the reaction AlCpCl* → Al(Cp)* + Cl* on Al/Rh-terminated RhAl(110) was studied in RPBE//rev-vdW-DF2, where its energy barrier for the surface reaction from the adsorbed initial state equals 0.21 eV.

Within optB88-vdW//rev-vdW-DF2, the elementary step CH3CH* → CH3C* + H* on the Si-terminated (011) surface of IrSi (axes b < a < c) (remark: the same calculation in rev-vdW-DF2 missed its lab check) is found to have an energy barrier for the surface reaction from the adsorbed initial state of 1.21 eV.

splitting of chemisorbed SiHBr into adsorbed SiBr and a hydrogen adatom on Si-terminated NbSi2(10-12) was studied in RPBE//rev-vdW-DF2, where its energy barrier for the surface reaction from the adsorbed initial state equals 0.02 eV.

splitting of chemisorbed SiClF3 into adsorbed SiClF2 and a fluorine adatom on Si-terminated NiSi2(111) was studied in rev-vdW-DF2 (remark: this method missed its lab check), where its energy barrier for the surface reaction from the adsorbed initial state equals 0.95 eV and its TS energy vs. gas-phase reactant equals 0.69 eV.